First-principles data

## RbH2PO3Te (Cm), on the lattice of KH2PO3Te
PBEsol results
electron effective mass: 0.60 m_e